Calculated properties

[HSE06 ΔSCF on r²SCAN+rVV10 geometries] amorphous SiO2 with 4.1 OH per nm², C atom (in a molecule with no bond to the surface; bonded to 2 H, O and C) of intact adsorbed EtOH, coverage 0.69 per nm² (remark: not checked against measurements; one small patch, and a learned potential made the glass; the surface is metastable, as it has a lower form): core-level C 1s binding-energy shift (relative to C bonded to 2 H, O and C in gaseous EtOH) = -0.20 eV